{"formula": "molybdenum tin sulfide (MoSn₄S₁₀)", "sg": "No. 12", "xc": "DFT-LDA", "remark": "doubtful: it includes the strain energy of another functional's geometry", "formation energy from the elements [eV atom⁻¹]": -0.48}
{"formula": "Hf₃Pd₂NiGaAl₂", "sg": "No. 38", "xc": "HSE06 hybrid DFT", "remark": "doubtful: it includes the strain energy of another functional's geometry", "formation energy from the elements [eV atom⁻¹]": -0.80}
{"formula": "tin silicide (Sn₃Si₅)", "sg": "No. 156", "xc": "r2SCAN meta-GGA", "formation energy from the elements [eV atom⁻¹]": 0.20}
{"formula": "HfSn₂S₄Se₂", "sg": "No. 12", "case": "2D form, 1 monolayer", "xc": "optB86b-vdW", "remark": "doubtful: it includes the strain energy of another functional's geometry", "formation energy from the elements [eV atom⁻¹]": -0.72}
{"formula": "Ag₆SiSO₈", "sg": "No. 141", "xc": "N12", "remark": "doubtful: it includes the strain energy of another functional's geometry", "formation energy from the elements [eV atom⁻¹]": -0.96}
{"formula": "Ba₃RuSb₂O₆", "sg": "No. 164", "xc": "MACE-MPA-0 (machine-learned potential)", "formation energy from the elements [eV atom⁻¹]": -1.73}
{"formula": "Ba2HgAsBi", "sg": "Cmc21", "xc": "r2SCAN meta-GGA", "formation energy from the elements [eV atom⁻¹]": -1.00}
{"formula": "intermetallic Cr₆RuPd", "sg": "No. 200", "xc": "RPA@r2SCAN", "remark": "doubtful: it includes the strain energy of another functional's geometry", "formation energy from the elements [eV atom⁻¹]": 0.14}
{"formula": "GeCr₂VS₆", "sg": "No. 146", "xc": "r2SCAN meta-GGA", "remark": "doubtful: it includes the strain energy of another functional's geometry", "formation energy from the elements [eV atom⁻¹]": -0.83}
{"formula": "Cr₂CuAgSbS₆", "sg": "No. 5", "xc": "MACE-MPA-0 (machine-learned potential)", "formation energy from the elements [eV atom⁻¹]": -0.39}
{"formula": "AuAsS", "sg": "No. 29", "xc": "r2SCAN+D3(BJ)", "formation energy from the elements [eV atom⁻¹]": -0.14}
{"formula": "intermetallic MnPt₂Al₄", "sg": "No. 166", "xc": "MACE-MPA-0 (machine-learned potential)", "formation energy from the elements [eV atom⁻¹]": -0.81}
{"formula": "intermetallic Y₂CoInGa", "sg": "No. 8", "xc": "PET-OMat-S (machine-learned potential)", "formation energy from the elements [eV atom⁻¹]": -0.44}
{"formula": "intermetallic Ag₇Au₂", "sg": "No. 12", "xc": "DFT (PBEsol)", "formation energy from the elements [eV atom⁻¹]": -0.02}
{"formula": "yttrium selenide (Y₂Se₃)", "sg": "No. 167", "xc": "PET-OMat-S (machine-learned potential)", "formation energy from the elements [eV atom⁻¹]": -1.88}
{"formula": "cadmium mercury telluride (CdHg₄Te₅)", "sg": "No. 82", "xc": "AM05", "formation energy from the elements [eV atom⁻¹]": -0.21}
{"formula": "indium tin selenide (InSnSe₃)", "sg": "No. 2", "xc": "DFT-LDA", "remark": "doubtful: it includes the strain energy of another functional's geometry", "formation energy from the elements [eV atom⁻¹]": -0.38}
{"formula": "Zr₂AsN", "sg": "No. 123", "xc": "r2SCAN meta-GGA", "formation energy from the elements [eV atom⁻¹]": -1.03}
{"formula": "intermetallic CaNiIn₂", "sg": "No. 63", "xc": "DFT (PBEsol)", "formation energy from the elements [eV atom⁻¹]": -0.41}
{"formula": "NiCu2Sn4", "sg": "C2/m", "xc": "MACE-MPA-0 (machine-learned potential)", "formation energy from the elements [eV atom⁻¹]": -0.08}
{"formula": "intermetallic Y₃Pd₂Zn", "sg": "No. 164", "xc": "r2SCAN meta-GGA", "formation energy from the elements [eV atom⁻¹]": -0.73}
{"formula": "B8 AlP", "xc": "SevenNet-0 (machine-learned potential)", "formation energy from the elements [eV atom⁻¹]": -0.43, "experiment": "AlP (F-43m): formation enthalpy = -164.5 kJ/mol, or -0.8525 eV/atom (298 K, relative to white phosphorus)"}
{"formula": "magnesium copper phosphide (MgCuP)", "sg": "No. 216", "xc": "optB88-vdW", "remark": "doubtful: it includes the strain energy of another functional's geometry", "formation energy from the elements [eV atom⁻¹]": -0.37}
{"formula": "niobium zinc tin carbide (Nb₄ZnSnC₂)", "sg": "No. 187", "xc": "PET-MAD-S 1.6 (machine-learned potential)", "formation energy from the elements [eV atom⁻¹]": -0.48}